Simulation summary

When a tetragonal CaLaCo$_4$P$_4$(101) slab in P4/mmm, no. 123 (thickness t = 7.1 Å) is calculated with SevenNet-0 (machine-learned potential), the surface energy per unit area is 0.9 J/m2.
We ran r²SCAN+rVV10 on a trigonal CrCdO$_6$I(11$\bar{2}$0) slab in P312, no. 149 (thickness t = 10.2 Å) (remark: not the ground state; doubtful: it includes the strain energy of another functional's geometry) and found that its surface energy per unit area is 0.9 J/m2.
We ran TM on the (100) surface of CaNiCN in P4/nmm (6.8 Å film) (remark: doubtful: it includes the strain energy of another functional's geometry) and found that its surface energy per unit area is 1.7 J/m2.
We ran PBEsol+D3(BJ) on a trigonal MgBeSe$_2$(11$\bar{2}$0) slab in P3m1, no. 156 (thickness t = 11.6 Å) (remark: doubtful: it includes the strain energy of another functional's geometry) and found that its surface energy per unit area is 0.7 J/m2.
We ran PBEsol on a tetragonal Cr$_3$Al$_4$(100) slab in I4/mmm, no. 139 (thickness t = 4.5 Å) (remark: doubtful) and found that its surface energy per unit area is 2.3 J/m2.
We ran PET-OMat-S (machine-learned potential) on a monoclinic MgSbSe$_2$I(100) slab in C2/m, no. 12 (thickness t = 6.6 Å) and found that its surface energy per unit area is 0.2 J/m2.
We ran PBEsol on a tetragonal NaLi$_2$AgI$_4$(100) slab in I$\bar{4}$2m, no. 121 (thickness t = 6.6 Å) and found that its surface energy per unit area is 0.3 J/m2.
When an orthorhombic Cr$_4$N(010) slab in Fdd2, no. 43 (thickness t = 6.9 Å) is calculated with PET-OMat-S (machine-learned potential), the surface energy per unit area is 2.8 J/m2.
When a rhombohedral Hf$_2$WTiC$_4$(11$\bar{2}$0) slab in R3m, no. 160 (thickness t = 7.9 Å) is calculated with PBEsol, the surface energy per unit area is 3.5 J/m2.
When the (110) surface of Ti2TaGe in P4/mmm (11.7 Å film) is calculated with PBEsol, the surface energy per unit area is 2.0 J/m2.
When the (100) surface of K2PtH4 in P42/mnm (11.1 Å film) is calculated with TM (remark: doubtful: it includes the strain energy of another functional's geometry), the surface energy per unit area is 0.3 J/m2.
When a tetragonal Y$_3$NbRu$_4$(110) slab in P4/mmm, no. 123 (thickness t = 6.9 Å) is calculated with HSE06 (remark: doubtful: it includes the strain energy of another functional's geometry), the surface energy per unit area is 1.9 J/m2.
We ran HSE06 on a tetragonal Nb$_2$CrRuN$_2$(110) slab in P4mm, no. 99 (thickness t = 4.3 Å) (remark: doubtful: it includes the strain energy of another functional's geometry) and found that its surface energy per unit area is 2.1 J/m2.
When the (010) surface of AlNbO4 in P21212 (7.4 Å film) is calculated with r2SCAN, the surface energy per unit area is 1.4 J/m2.
We ran MACE-MPA-0 (machine-learned potential) on a tetragonal YMnGe(101) slab in P4/nmm, no. 129 (thickness t = 10.3 Å) and found that its surface energy per unit area is 1.3 J/m2.
When a tetragonal MgY$_5$Sc$_4$(110) slab in P4/mmm, no. 123 (thickness t = 9.7 Å) is calculated with HSEsol (remark: doubtful: it includes the strain energy of another functional's geometry), the surface energy per unit area is 1.1 J/m2.
When the (001) surface of Na2CdSiSe4 in I-42m (9.9 Å film) is calculated with PET-MAD-S 1.6 (machine-learned potential), the surface energy per unit area is 0.8 J/m2.
When an orthorhombic BaTeI(010) slab in Immm, no. 71 (thickness t = 16.2 Å) is calculated with PBEsol+D3(BJ) (remark: doubtful: it includes the strain energy of another functional's geometry), the surface energy per unit area is 0.3 J/m2.
When an orthorhombic PtAu(100) slab in Cmmm, no. 65 (thickness t = 8.3 Å) is calculated with HSE06 (remark: doubtful: it includes the strain energy of another functional's geometry), the surface energy per unit area is 1.8 J/m2.
We ran HSE06 on the (11$\bar{2}$0) surface plane of rhombohedral rubidium hexafluorobismuthate (RbBiF$_6$) in R$\bar{3}$, no. 148 (thickness t = 7.8 Å) (remark: doubtful: it includes the strain energy of another functional's geometry) and found that its surface energy per unit area is 0.1 J/m2.
We ran SevenNet-0 (machine-learned potential) on a rhombohedral YScAsTe(11$\bar{2}$0) slab in R3m, no. 160 (thickness t = 4.0 Å) and found that its surface energy per unit area is 0.7 J/m2.
We ran r²SCAN+rVV10 on the (110) surface of Y4IrAg3 in P4/mmm (4.9 Å film) and found that its surface energy per unit area is 1.2 J/m2.
When a hexagonal Sc$_4$GaAlN$_2$(11$\bar{2}$0) slab in P$\bar{6}$m2, no. 187 (thickness t = 8.0 Å) is calculated with HISS (remark: doubtful: it includes the strain energy of another functional's geometry), the surface energy per unit area is 1.6 J/m2.
When an ε-Cu$_3$Sn(001) slab in Pmmn, no. 59 (thickness t = 4.8 Å) is calculated with PET-OMAD-S (machine-learned potential), the surface energy per unit area is 0.8 J/m2.